First-principles data

[RPBE//rev-vdW-DF2] chemisorbed O atom on acac-modified Mo(321) (ligand density 1.8 nm⁻²), 1.67 nm² cell, acac: acetylacetonate (remark: the same calculation in rev-vdW-DF2 missed its lab check on clean surfaces; the layer has a lower arrangement that the search missed; the clean surface's cell may differ in width): change in adsorption energy from the clean surface (positive if weaker) = -0.12 eV
[optB88-vdW//rev-vdW-DF2] HCOO(ads) on Ru(0001) precovered with cyclopentadienyl (Cp) groups at 1.3 per nm², 1.59 nm² cell (remark: the same calculation in rev-vdW-DF2 missed its lab check on clean surfaces; the clean surface's cell may differ in width): change in adsorption energy from the clean surface (positive if weaker) = -0.18 eV